Computed values

[r2SCAN meta-GGA] CaMgS2O8 in P-3m1: volume per atom = 12 Å³ per atom